Calculated properties

1. monoclinic hafnium(IV) oxide [P2$_{1}$/c], N–S complex ($\mathrm{N_{O}}$–$\mathrm{S_{O}}$), charge 0, spin 1/2, on the O site with 4 Hf at a mean 2.20 Å and the O site with 3 Hf at a mean 2.08 Å, about C1 symmetry, nucleus: S with 5 Hf at 2.43 to 3.07 Å, 1 N at 2.49 Å and 3 O at 2.62 to 2.72 Å, part of the defect, 2.49 Å from the atom with the most spin: DFT-HSE06 (remark: this charge is never the stable one; the isotropic part lacks core polarization) smallest-magnitude principal component of A(³³S) 25.4 MHz, principal component of A(³³S) with the second-largest magnitude 26.4 MHz, largest-magnitude principal component of A(³³S) 149 MHz